[r²SCAN+rVV10] CsTlAsH (P3m1): energy offset between the first and second valence bands = 1.48 eV
[DFT (r2SCAN)] GaRuCoCr (F-43m): net magnetic moment μ = 0.00 μB/atom
[DFT (r2SCAN)] Ni3NbCa2As4 (P-4m2): average Bader volume per Ca atom = 13.2 Å³, average Bader volume per Nb atom = 16.7 Å³, average Bader volume per Ni atom = 14.5 Å³, average Bader volume per As atom = 21.5 Å³
[DFT (r2SCAN)] U3CaNa4N8 (R-3m): zz component of the Ca electric-field-gradient tensor in its principal axis system = 5.27 ×10²¹ V/m², calcium electric field gradient (EFG) asymmetry parameter = 0.00, Ca NQCC (absolute value) = 5.20 MHz, highest-frequency Ca NQR line = 1.11 MHz, zz component of the U electric-field-gradient tensor in its principal axis system = 74.7 ×10²¹ V/m², uranium electric field gradient (EFG) asymmetry parameter = 0.76